{"formula": "MgAs2", "sg": "I4122, #98", "xc": "DFT-r2SCAN", "electron density of states mass [m_e]": 0.18, "effective density of conduction states at 300 K [per cm³]": 1.8e+18, "distance to the next conduction band [eV]": 0.38, "hole mass [m_e]": 0.42, "hole density of states mass [m_e]": 0.44, "effective density of valence states at 300 K [per cm³]": 7.4e+18}